DFT results

[r²SCAN+rVV10] ordered In0.5Ga0.5Te [Pbca, no. 61]: ΔEf = -0.42 eV atom⁻¹
[r²SCAN+D4] Lu2HfS5 [C2/m, no. 12]: bulk modulus B0 = 49 GPa
[r²SCAN] MnFeCo2(102) slab [P4/mmm, no. 123]: workfunction = 4.55 eV
[r²SCAN] V3Ni10Zn [C2/m, no. 12]: mass per unit volume = 8.70 g/cc, E_coh = 4.63 eV atom⁻¹, density of states at the Fermi energy = 0.54 per eV per atom
[a learned potential, on a structure that the potential relaxed and DFT didn't] RuIr3B2 [P63/mmc]: volume after relaxation with a machine-learning interatomic potential instead of DFT = 11.51 Å³/atom, E_f (MLIP energy and geometry, not DFT-relaxed) = -0.156 eV atom⁻¹, ΔE_MLIP vs. competing phases (MLIP-relaxed, not DFT-relaxed) = 36 meV per atom
[band alignment (HSE06, as a correction to r²SCAN)] lanthanum orthoarsenate (LaAsO4) [I41/amd, no. 141], (100) surface: barrier height for electron injection from GaN (HSE06) = 0.71 eV, Ev(GaN) − Ev at the HSE06 level = 2.25 eV, HSE06 limiting barrier height from GaN at the most stable surface = 0.71 eV
[r²SCAN] TlNbO4 [P21212]: mass per unit volume = 7.72 g/cc, E_hull (compound itself excluded from the hull) = 78 meV per atom, E_coh = 5.27 eV atom⁻¹
[r²SCAN] ZnBe3Te4 [I-42m, no. 121]: mean atomic volume = 24.0 Å³/atom